Simulation summary

compound & system & functional & remark & ΔE$_{rxn}$ (species adsorbed separately) [eV] \\
\hline
reaction H2* → 2 H* on Ru(0001) precovered with 1.3 PhEt per nm² & 1.59 nm² cell, PhEt: ethylbenzene & rev-vdW-DF2 & not checked against measurements & -0.69 \\
SiHOC(CH$_{3}$)(CHC(CH$_{3}$)(O))* → SiH* + acac* on Mo(110) & acac: acetylacetonate & optB88-vdW//rev-vdW-DF2 & not checked against measurements & -0.80 \\